Computed values

1. Mn2 Sn1 [No. 189], nonmagnetic calculation: vdW-DF-cx calculated energy gap 0.0 eV
2. Pd1 Tl6 [No. 123], with the lattice vectors of PdIn<sub>6</sub>: WC calculated energy gap 0.0 eV
3. Cu1 Ge2 La2 Ni1 [No. 187]: PBEsol calculated energy gap 0.0 eV
4. Al2 Ga1 In3 P6 [No. 21]: r2SCAN calculated energy gap 1.9 eV
5. Co1 P1 Se1 [No. 14], (100) biaxial strain, ε = -1.2%: HSEsol calculated energy gap 0.9 eV
6. Rb2CaBr4 [I4/mmm]: DD-PBE0 calculated energy gap 6.8 eV
7. C<sub>12</sub>H<sub>14</sub>N<sub>2</sub>O<sub>2</sub>S<sub>4</sub> [No. 14]: SCAN calculated energy gap 1.7 eV
8. Ag1 Se8 W6 [No. 148]: HSE06 calculated energy gap 0.0 eV
9. ZrS [P4/nmm], -1.5% biaxial strain in the (110) plane: LAK calculated energy gap 0.0 eV; vs experiment: unstrained ZrS (NaCl type, Fm-3m): band gap 0 eV (a metal, no gap)
10. C14H16Cl2N2O6 [P-1], at 2 GPa: HSE06+D3(BJ) calculated energy gap 2.4 eV
11. Ag2 Au1 Rb1 S2 [No. 15]: HSE06 calculated energy gap 2.8 eV
12. Cl6 In1 Sb1 [No. 12]: DD-PBE0 calculated energy gap 2.7 eV